Simulation summary

When RuO2 (space group P42/mnm) (rutile-type structure, in shear on (010) along [001], other stresses relaxed) is calculated with r2SCAN (remark: run without spin, though a magnetic state lies lower at the highest stress; past the peak, where the crystal may have given way; past the first instability in r2SCAN), the change in volume when sheared to 27.6% strain is -2.0 %.

When Cu3Sn (space group Pmmn) (D0a structure, axes b < c < a, in tension along [001], other stresses relaxed) is calculated with r2SCAN, the ΔV/V$_{0}$ at 1% tensile strain is 0.3 %, the ΔV/V$_{0}$ at 2.5% tensile strain is 0.8 %, the ΔV/V$_{0}$ at 5% tensile strain is 1.7 %, the ΔV/V$_{0}$ at 7.5% tensile strain is 2.7 %, the ΔV/V$_{0}$ at 10% tensile strain is 3.7 % and the ΔV/V$_{0}$ at 12.5% tensile strain is 4.5 %.

When pentatitanium trisilicide (space group P6$_{3}$/mcm) (Mn$_{5}$Si$_{3}$ structure, under uniaxial tensile stress along [10$\bar{1}$0]) is calculated with r2SCAN, the ΔV/V$_{0}$ at 1% tensile strain is 0.5 %, the ΔV/V$_{0}$ at 2.5% tensile strain is 1.3 %, the ΔV/V$_{0}$ at 5% tensile strain is 2.8 %, the ΔV/V$_{0}$ at 7.5% tensile strain is 4.2 %, the ΔV/V$_{0}$ at 10% tensile strain is 5.7 % and the ΔV/V$_{0}$ at 12.5% tensile strain is 7.1 %.

We ran r2SCAN on ruthenium monosilicide (space group Pm$\bar{3}$m) (stretched along [221], otherwise unconstrained) and found that its ΔV/V$_{0}$ at 1% tensile strain is 0.3 %, its ΔV/V$_{0}$ at 2.5% tensile strain is 0.8 % and its ΔV/V$_{0}$ at 5% tensile strain is 1.8 %.